Formula & Space group & Method & Result \\
\hline
Zn2Ga6Al & R3 & r2SCAN & Re ε_r at 633 nm wavelength -44; imaginary part of the relative permittivity at 633 nm 29 \\
Li3EuMnN3 & R-3 & r2SCAN & electric field gradient (EFG) V_zz at lithium nuclei 0.106 ×10²¹ V/m²; lithium electric field gradient (EFG) asymmetry parameter 0.84; Li quadrupolar coupling constant C_Q (absolute value) 0.103 MHz; highest pure quadrupole resonance frequency of lithium 0.057 MHz; electric field gradient (EFG) V_zz at europium nuclei -9.15 ×10²¹ V/m²; europium electric field gradient (EFG) asymmetry parameter 0.00 \\
IrLa4Rh2 & Fdd2 & r2SCAN & average volume per atom 29 Å³ per atom \\
Ba3InIr & P21/c & r2SCAN & electronic density of states at the Fermi level N(E_F) 0.81 per eV per atom \\